DFT results

Crystal; Symmetry; Method; Mean atomic volume [Å^3/atom]
CuVO3; Imma; r2SCAN+U; 16.2
Ni3CuN; Pm-3m; r2SCAN; 10.1